crystal; symmetry; case; functional; remark; result
gaseous Ta(OEt)5; -; name: pentaethoxotantalum; PBE0-D3(BJ)//ωB97X-D3(BJ); "not checked against measurements; the ion is at best metastable"; "adiabatic EA -0.24 eV; vertical detachment energy (VDE) of the anion 0.61 eV"
the reaction CO2* → CO* + O* on Rh(111) precovered with 9.9 CO per nm²; -; 1.01 nm² cell; RPBE//rev-vdW-DF2; not checked against measurements; energy of reaction with all species adsorbed separately 0.86 eV
amorphous oxide with a metal composition of In:Ga:Zn = 1:1:2; -; O atom (bonded to 2 In and 2 Zn at 2.03 to 2.11 Å), quenched sample no. 1, free of defects; LAK on r2SCAN geometries; "such values missed their lab check; a learned potential made the glass"; ¹⁷O quadrupole coupling constant (C_Q) -1.95 MHz
Cl on Bi's site in free-standing monolayer BiOCl; -; -; r2SCAN+rVV10; -; thermodynamically stable charge state with the Fermi level at mid-gap -1 e
a-Si3N4 with an areal density of 4.3 per nm² for NH2 and 4.3 per nm² for NH; -; "reaction N-H* + Mo(NtBu)2(NMe2)2 → N-Mo(NtBu)2(NMe2)* + HNMe2 (Mo(NtBu)2(NMe2)2 = bis(tert-butylimido)bis(dimethylamido)molybdenum) at a full inhibitor layer of acetic acid (bound by AcOH + NH2* → C2H3O2* + NH3; 4.3 per nm²), in-plane cell area 1.16 nm²"; optB88-vdW//r2SCAN+rVV10; "not checked against measurements; its edge-sharing tetrahedra may be unusually reactive; one patch of a glass that a learned potential made; the slab has a lower form"; "reaction energy to the adsorbed products, relative to the separated reactants 0.74 eV; E(separated products) − E(separated reactants) 0.10 eV"
ordinary Hf–O bond in the vicinity of the interface of amorphous HfO2 on amorphous In2O3; -; 2.0 Å into the amorphous HfO2 from interface 1, total charge 0, reaction: Hf-O + H2 → Hf-H + H-O; HSE06; "one path at one site in one model; an end point may not be fully relaxed; the path dips below its end; the products have a lower arrangement; not checked against measurements"; energy of the reaction-path end point relative to the neutral site and H2 at infinite separation 1.28 eV
TiSi; Pnma; Ti vacancy; r2SCAN; not checked against measurements; "migration volume along c 8.6 Å^3; effective attempt frequency from the Vineyard formula, c direction 18 THz; modulus of the saddle-point imaginary phonon frequency for c-axis migration 4.2 THz"
polar orthorhombic (Pca21) Hf0.5Zr0.5O2 with Gd on 12.5% of the cation sites and compensating vacancies on 3.12% of the O sites; -; (111) layer biaxially strained by +2%, one Hf14Zr14Gd4O62 quasirandom cell, no configurational averaging; r2SCAN+rVV10; "not checked against measurements; the polar phase is strongly distorted"; "cell parameter a 5.291 Å; b 5.134 Å; lattice parameter c 5.162 Å"
an O vacancy in amorphous Ga-Zn oxide (Ga:Zn = 2:1); -; mean over sites; r2SCAN + transition-state theory; "a learned potential made the glass; not checked against measurements"; "log10(k/s⁻¹) for the lowest-barrier vacancy jump at 100 °C, q = +2 3.0; log10(k/s⁻¹) for the lowest-barrier vacancy jump at 250 °C, q = +2 5.9; log10(k/s⁻¹) for the lowest-barrier vacancy jump at 400 °C, q = +2 7.6"
the gas-phase dissociative electron attachment e⁻ + PBr → P⁻ + Br; -; -; CCSD(T)//ωB97X-D3(BJ); not checked against measurements; 0 K thermochemical threshold energy 1.92 eV
the gas-phase reaction La(nPr)3 → La(nPr)2 + nPr; -; -; CCSD(T)//PBE0-D3(BJ); not checked against measurements; bond dissociation enthalpy at 298 K 273.1 kJ/mol
the aqueous reaction HF + Si(OH)(SiH3)3 → SiF(OH)(SiH3)2 + SiH4; -; undissociated molecules at 1 mol/L in pure water, no explicit solvent; ωB97M-V/SMD//B3LYP-D4; "checked against only a few measurements; the continuum hydrates HF too weakly"; "ΔG of reaction (25 °C) -133.3 kJ/mol; Δ_rE (electronic) -126.2 kJ/mol"